Computed values

clean C54 TiSi₂(001) surface, surface Ti atom (bonded to 8 Si, and to Cl and Al of the adsorbate; 0.1 Å above the adsorbate-free surface's top heavy atom) beside reacted AlCl3 (inserted into a surface bond), 0.64 nm⁻² coverage by RPBE ΔSCF on r2SCAN+rVV10 geometries (remark: its lab check passed, but had no case like this; the thin slab distorts; the surface is metastable, as it has a lower form; other products may be lower) → ΔE_B(Ti 2p3/2) relative to the substrate line 0.73 eV
bare TiN(100), surface Ti atom (bonded to 5 N, and to Cl of the adsorbate; 0.1 Å below the adsorbate-free surface's top heavy atom; one of 2 alike) beside the adsorbed product of the step HfCl3* → HfCl2* + Cl* (earlier: HfCl4 dissociates at its bond to Cl), coverage 0.86 per nm² by r2SCAN ΔSCF on r2SCAN+rVV10 geometries (remark: its lab check passed, but had no case like this; the product may have lower forms) → ΔE_B(Ti 2p3/2) relative to the substrate line 0.06 eV, initial-state contribution to the Ti 2p3/2 core-level shift relative to the substrate peak 0.12 eV, ΔBE_final(Ti 2p3/2) vs. substrate peak -0.06 eV